First-principles data

tetragonal Ga2SbBi (P-4m2) | r2SCAN0 | calculated bandgap 0.45 eV
monoclinic Ta9Sn2Pb (C2/m), -3.6% isotropic strain within the (100) plane | hybrid DFT (HSE06) | calculated bandgap 0.00 eV
spinel TiS2, -1.5% isotropic strain within the (110) plane | GFN1-xTB (tight binding) | calculated bandgap 0.18 eV; vs experiment: unstrained TiS2 (1T, P-3m1): band gap 0.17 eV
rhombohedral Sb2Se2Te (R3m), under uniaxial strain of -2.4% in the [1-100] direction | LC-ωPBE | calculated bandgap 4.50 eV
orthorhombic Sr2K2AsPO8 (Amm2) | DFT (r2SCAN) | calculated bandgap 4.75 eV
tetragonal ScHf2NbO8 (I-4) | hybrid DFT (HSE06) | calculated bandgap 4.88 eV
tetragonal Ta5NbRh2 (P-4m2) | HSE12+SOC | calculated bandgap 0.00 eV
SrZnS2O8 (P-3m1) | hybrid DFT (HSE06) | calculated bandgap 6.95 eV
tetragonal BGe2P (I-42d) | hybrid DFT (HSE06) | calculated bandgap 1.00 eV
tetragonal Cd4S3Se (P-4m2) | r2SCAN+D3(BJ) | calculated bandgap 1.39 eV
IrPt (P4/nmm) | WC | calculated bandgap 0.00 eV
wurtzite CdSe (P63mc), +1.6% (11-20) biaxial strain, out-of-plane dimension fixed | hybrid DFT (HSE06) | calculated bandgap 1.43 eV; vs experiment: unstrained CdSe (α, P63mc): band gap 1.74 eV (298 K)
trigonal Ga2Al2P3As (P3m1) | r2SCAN+SOC | calculated bandgap 1.43 eV
tetragonal VSe4 (P4/mcc) | LDA+SOC | calculated bandgap 0.00 eV
SnGe3Si6 (I-4m2), -3% uniaxial strain along [110] | PBE0 | calculated bandgap 1.16 eV
Rb2InBiI6 (R-3), -1.2% biaxial strain in the (11-20) plane | HISS+SOC (remark: doubtful: the gap is so narrow that the bands may be crossed or inverted) | calculated bandgap 0.10 eV